First-principles data

formula  symmetry  system  functional  volume [Å³ per atom]
rhombohedral Ti2Al3Ru3  R-3m, rhombohedral  -  GGA-PBEsol  14.5
tetragonal CsK2InBr4  I4/mmm, tetragonal  under an applied pressure of 1 GPa  r2SCAN-L  37.1
orthorhombic Ti3MoAl2  Cmmm, orthorhombic  -1.5% equibiaxial strain in (100)  PET-MAD-S 1.6 (machine-learned potential)  15.7
tetragonal Li2TeS4  I-42m, tetragonal  -  optPBE-vdW  25.3